First-principles data

Ag2Au4Ca (space group I4/mmm, No. 139) was studied in r2SCAN, where its intrinsic resistivity at 300 K equals 11 μΩ cm.
Within r2SCAN, Ti3W2Zn (space group Cmmm) is found to have an intrinsic resistivity at 300 K of 32 μΩ cm.